Simulation summary

Task: estimate the HSE06 hybrid DFT result for the (101̄1) surface plane of SrAs₂O₆ [P3̄1m] (2 O termination above As, from the bulk band edges).
Answer: ionization potential 8.80 eV

Task: estimate the r2SCAN+rVV10 result for Cu in dilute solid solution in NiAs-type scandium monotelluride [P6₃/mmc] (remark: it replaces Te).
Answer: heat of solution at saturation 0.86 eV and change of volume -5.8 Å³ per solute atom

Task: estimate the r2SCAN meta-GGA result for a neutral Y-site vacancy in yttrium cadmium indium sulfide YCdInS₄ [Imma] (Y-rich).
Answer: unrelaxed formation energy 10.54 eV and change of net moment 1 μB

Q: What does r2SCAN meta-GGA give for the (010) surface of NaSc(HPO4)2 [Cc] (ending in HO over 2 O, O, H, half a plane of P, PO, O and HO, from the bulk band edges)?
A: The ionization potential is 7.79 eV.